DFT results

AlOs2Ta (space group Fm-3m) | r2SCAN | modulus of rigidity (G): 163 GPa | modulus of elasticity in tension: 413 GPa
Eu4OSb2 (space group I4/mmm) | r2SCAN | modulus of rigidity (G): 31 GPa | modulus of elasticity in tension: 77 GPa
Nb6IrGa (space group Pm-3) | r2SCAN | modulus of rigidity (G): 93 GPa | modulus of elasticity in tension: 241 GPa
CaAl2As2O7 (space group R32) | r2SCAN | modulus of rigidity (G): 30 GPa | modulus of elasticity in tension: 79 GPa
S3SnTl (space group P-1) | r2SCAN | modulus of rigidity (G): 8 GPa | modulus of elasticity in tension: 22 GPa
AlGa14O24W (space group P1) | r2SCAN | modulus of rigidity (G): 76 GPa | modulus of elasticity in tension: 199 GPa
Al2Pd5Tb (space group I4/mmm) | r2SCAN | modulus of rigidity (G): 64 GPa | modulus of elasticity in tension: 167 GPa
Ca2Mn2Ni15 (space group R-3m) | r2SCAN | modulus of rigidity (G): 76 GPa | modulus of elasticity in tension: 193 GPa
cesium iodate (space group R3m) | r2SCAN | modulus of rigidity (G): 14 GPa | modulus of elasticity in tension: 36 GPa
La2Al3Si (space group Pmm2) | r2SCAN | modulus of rigidity (G): 56 GPa | modulus of elasticity in tension: 133 GPa
CaFeLaO6Sb (space group P1) | r2SCAN+U | modulus of rigidity (G): 58 GPa | modulus of elasticity in tension: 154 GPa
Hf3N2Zn (space group P6_3/mmc) | r2SCAN | modulus of rigidity (G): 98 GPa | modulus of elasticity in tension: 250 GPa